| Formula | Space group | Theory | Formation energy from the elements [eV atom⁻¹] |
|---|---|---|---|
| GaKSi<sub>7</sub>Te<sub>12</sub> | P1, #1 | HSE06 hybrid DFT | -0.24 |
| TiMg<sub>2</sub>ON<sub>2</sub> | P-3m1, #164 | r2SCAN meta-GGA | -2.05 |
| Sc<sub>4</sub>SiBiTe<sub>2</sub> | R-3m, #166 | r2SCAN meta-GGA | -1.08 |
| Ni<sub>2</sub>SeO<sub>3</sub>F<sub>2</sub> | Pnma, #62 | r2SCAN+U | -1.58 |